formula & space group & functional & calculated band gap [eV] \\
\hline
AuOF & R-3 & HSE06 hybrid DFT & 3.23 \\
RbAl(SO$_4$)$_2$ & P-3m1 & HSE06 hybrid DFT & 7.68 \\
K$_2$NiCl$_5$ & I4mm & HSE06 hybrid DFT & 1.36 \\
NH4CdPO4·H2O & Pnma & HSE06 hybrid DFT & 5.27 \\